[DFT (r2SCAN)] In3Ga2Al3P8 [Cm]: lattice constant a = 26.07 Å, lattice constant b = 3.976 Å, lattice constant c = 6.908 Å